## diamond cubic Si in Fd-3m, Ge on Si's site next to interstitial N, charge 0, spin 1/2, about Cs symmetry, nucleus: Si with 4 Si at 2.33 to 2.36 Å, 3.73 Å from the atom with the most spin, mean of 2 alike
DD-PBE0 on HSE06 geometries results
N↑ − N↓ in the atom's Voronoi cell: 0.030 electrons